First-principles data

formula	space group	system	theory	remark	result
C1 In1 O1 Y1	P6₃mc	-	revTPSS	-	hole mass (harmonic mean over directions) 0.490 m_e; median energy of the optical transitions 4.380 eV
Cr1 Li1 Na1 O4	I4̄	-	DFT-PBEsol	doubtful	hole mass (harmonic mean over directions) 7.700 m_e
Ni1 P2 Si1	Ima2	-	BEEF-vdW	-	density of states within about 0.4 eV of the Fermi level 0.483 states/eV per atom
A15 Ta	-	-	AM05	-	density of states within about 0.2 eV of the Fermi level 0.970 states/eV per atom
O6 Pb3 Se1	R3̄	-	WC	-	volume 14.8 Å³ per atom
CaNiO3	P63mc	-	DFT-HSE06	-	energy of formation -1.67 eV per atom
Pd2CoNiSb8	P-1	+1.5% biaxial strain in the (001) plane, other dimensions held	DFT-r2SCAN	-	density of states within about 0.4 eV of the Fermi level 0.442 states/eV per atom; energy relative to the unstrained cell 6.912 meV/atom; mean in-plane stress, positive in tension 3.192 GPa
Na1 O12 Pb4 Ta3	Im3̄m	-	DFT-r2SCAN	-	volume 13.6 Å³ per atom